When H_i in a-In-Si-O (In:Si = 5:1) (155-atom sample no. 4, Fermi level at the conduction band minimum, against ½H2) is calculated with HSE06 (relaxed in HSE06) (remark: a learned potential made the glass; not checked against measurements; includes a lasting rearrangement of the glass), the ΔEf of OH adjacent to two trapped electrons at its lowest-energy site (q = -1) is -0.02 eV.
When H at an interstitial site in amorphous In-Hf-Zn oxide (In:Hf:Zn = 3:1:2 at. ratio) (mean over samples, Fermi level at the conduction band minimum, against ½H2) is calculated with DD-PBE0 (remark: a learned potential made the glass; not checked against measurements), the formation energy at the most stable site in charge state +1 is -0.56 eV and the ΔEf(q = -1) at the lowest-energy site, with q = -1 limited to the hydride is 0.06 eV.
We ran DD-PBE0 on interstitial H in amorphous In-W oxide (In:W = 5:1) (165-atom sample no. 6, Fermi level at the conduction band minimum, against ½H2) (remark: a learned potential made the glass; not checked against measurements) and found that its formation energy at the most stable site in charge state +1 is -0.69 eV and its ΔEf(q = -1) at the lowest-energy site, with q = -1 limited to the hydride is 0.06 eV.
We ran HSE06 on H at an interstitial site in amorphous In-Ga-Zn oxide (In:Ga:Zn = 2:2:1 at. ratio) (168-atom sample no. 1, Fermi level at the conduction band minimum, against ½H2) (remark: a learned potential made the glass; not checked against measurements) and found that its formation energy at the most stable site in charge state +1 is -1.09 eV and its ΔEf of OH adjacent to two trapped electrons at its lowest-energy site (q = -1) is 0.48 eV.
We ran r2SCAN on interstitial H in amorphous In2O3 (in cells of 150 atoms) (150-atom sample no. 4, Fermi level at the conduction band minimum, against ½H2) (remark: a learned potential made the glass; not checked against measurements) and found that its formation energy at the most stable site in charge state +1 is -1.76 eV and its ΔEf(q = -1) at the lowest-energy site, with q = -1 limited to the hydride is 1.48 eV.
We ran HSE06 on H_i in a-Sn-Zn-O (Sn:Zn = 1:1) (155-atom sample no. 2, Fermi level at the conduction band minimum, against ½H2) (remark: a learned potential made the glass; not checked against measurements; corrected for the glass's own relaxation) and found that its ΔEf(q = -1) at the lowest-energy site, with q = -1 limited to the hydride is 0.59 eV.
We ran r2SCAN on H at an interstitial site in amorphous In-Sn-Zn oxide (In:Sn:Zn = 1:1:1 at. ratio) (150-atom sample no. 4, Fermi level at the conduction band minimum, against ½H2) (remark: a learned potential made the glass; not checked against measurements) and found that its formation energy at the most stable site in charge state +1 is -1.58 eV and its ΔEf(q = -1) at the lowest-energy site, with q = -1 limited to the hydride is 1.30 eV.
When H at an interstitial site in amorphous In-Ga-Sn oxide (In:Ga:Sn = 4:1:1 at. ratio) (155-atom sample no. 3, Fermi level at the conduction band minimum, against ½H2) is calculated with HISS (remark: a learned potential made the glass; not checked against measurements), the formation energy at the most stable site in charge state +1 is -1.31 eV and the ΔEf(q = -1) at the lowest-energy site, with q = -1 limited to the hydride is 0.76 eV.